We ran r²SCAN+U+rVV10 on NbVO5 in P4/n and found that its lattice thermal conductivity in r2SCAN+U with dispersion forces at 300 K in the best direction is 6.36 W/(m K).
When monoclinic FeIrBr6 in C2, #5 (temperature: 300) is calculated with r²SCAN+U+rVV10 (remark: without scattering by spins), the lattice thermal conductivity in r2SCAN+U with dispersion forces at 300 K in the best direction is 4.0 W/(m K), the mean lattice thermal conductivity with one isotope of each element at 300 K by the Boltzmann equation in r2SCAN+U is 2.89 W/(m K), the lattice thermal conductivity along a at 300 K by the Boltzmann equation in r2SCAN+U is 3.98 W/(m K), the lattice thermal conductivity along b at 300 K by the Boltzmann equation in r2SCAN+U is 3.82 W/(m K) and the lattice thermal conductivity along c at 300 K by the Boltzmann equation in r2SCAN+U is 1.15 W/(m K).